Computed values

formula & space group & system & method & remark & result \\
\hline
monoclinic hafnia & P2$_1$/c & H$_{\mathrm{i}}$-Mg$_{\mathrm{Hf}}$ pair, net spin moment: 0 μB for charge +1, 1 μB for charge 0 & HISS & one charge is never the lowest (negative U); one vibration describes it poorly; the host also self-traps holes; such barriers missed their lab check, and real ones can be far lower & E$_b$,p (classical, CC diagram, q = 0 before capture) 0.38 eV \\
α-Al2O3 & R-3c & vacancy of O next to a vacancy of O, net spin 1 μB at charge +3 and 0 μB at charge +2 & DD-r²SCAN & one charge is never the lowest (negative U); a lower electronic state was found; the pair isn't bound at some charges; such barriers missed their lab check, and real ones can be far lower & E$_b$,p (classical, CC diagram, q = +2 before capture) 1.08 eV; E$_b$ (Marcus), hole capture, q = +2 1.05 eV \\
wurtzite GaN & P63mc & vacancy of Ga next to interstitial H, net spin 1 μB at charge +1 and 2 μB at charge 0 & HISS & the spin is unsure; may be a broken-symmetry spin state; the carrier's state changes on the way, so the curve is extrapolated; from an extrapolated curve; such barriers missed their lab check, and real ones can be far lower & classical barrier to electron trapping by the defect in charge state +1, from configuration-coordinate curves 2.00 eV \\
monoclinic zirconium dioxide & - & Zr$_{\mathrm{i}}$ center, net spin moment: 0 μB for charge +2, 1 μB for charge +1 & DFT-r2SCAN & a lower electronic state was found; from an extrapolated curve; such barriers missed their lab check, and real ones can be far lower & classical barrier to electron trapping by the defect in charge state +2, from configuration-coordinate curves 0.03 eV \\
3C-SiC & F-43m & B on C's site, net spin 2 μB at charge +1 and 1 μB at charge 0 & DD-r²SCAN & from an extrapolated curve; such barriers missed their lab check, and real ones can be far lower & classical barrier to electron trapping by the defect in charge state +1, from configuration-coordinate curves 2.38 eV \\